r2SCAN + spin-orbit coupling run on AgCdInS3 (Cm) (remark: The undoped crystal's own electrons and holes change the coefficient by 10 μV/K or more up to 10¹⁸ per cm³ at 600 K and up to 10¹⁹ at 900 K, and the second set's often at heavier doping and lower temperature too. Those values, of which some even have their sign reversed, hang on the gap, and on giving electrons and holes the same relaxation time. r2SCAN usually makes a gap too narrow. HSE06 gives these bands a gap of 1.25 eV) finished: Seebeck coefficient at zero doping and T = 600 K = -322 uV/K, Seebeck coefficient at zero doping and T = 900 K = -218 uV/K
HSE06 + spin-orbit coupling run on AgNbS3 (Cmcm) finished: Seebeck tensor component Scc at 300 K without doping = 191 uV/K, Seebeck tensor component Scc at 600 K without doping = 124 uV/K, Seebeck tensor component Scc at 900 K without doping = 106 uV/K
r2SCAN + spin-orbit coupling run on CaSn4Te5 (Immm) (remark: The undoped crystal's own electrons and holes change the coefficient by 10 μV/K or more up to 10¹⁸ per cm³ at 600 K and up to 10¹⁹ at 900 K, and the second set's often at heavier doping and lower temperature too. Those values hang on the gap, and on giving electrons and holes the same relaxation time. r2SCAN usually makes a gap too narrow. HSE06 gives these bands a gap of 0.40 eV) finished: Sa (undoped, 300 K) = 182 uV/K, Sa (undoped, 600 K) = 154 uV/K, Sa (undoped, 900 K) = 121 uV/K, intrinsic Seebeck coefficient along the b axis at 300 K = 47 uV/K, intrinsic Seebeck coefficient along the b axis at 600 K = -11 uV/K, intrinsic Seebeck coefficient along the b axis at 900 K = -8 uV/K
r2SCAN + spin-orbit coupling run on Ag2InF5 (Cmcm) (remark: The undoped crystal's own electrons and holes change the coefficient by 10 μV/K or more up to 10¹⁸ per cm³ at 900 K, and the second set's often at heavier doping and lower temperature too. Those values hang on the gap, and on giving electrons and holes the same relaxation time. r2SCAN usually makes a gap too narrow. HSE06 gives these bands a gap of 2.94 eV; The holes are so heavy that they may hop rather than move in bands, which the calculation assumes) finished: Seebeck coefficient at zero doping and T = 900 K = -786 uV/K